- bare (0001)-oriented ruthenium surface, surface Ru atom (bonded to 2 H and 9 Ru; level with the adsorbate-free surface's top heavy atom) beside the adsorbed product of the step SiH2Cl* → SiH2* + Cl* (earlier: SiH2Cl2 dissociates at its bond to Cl), adsorbed at a surface density of 0.99 × 10¹⁴ per cm²: r2SCAN+rVV10 (remark: two H had left the Si atom beforehand, which the equation doesn't show; the product may have lower forms) length of the shortest ruthenium–hydrogen bond 1.84 Å, Ru-H bond length (max) 1.88 Å, length of the shortest ruthenium–ruthenium bond 2.59 Å, largest bonded Ru–Ru distance 2.74 Å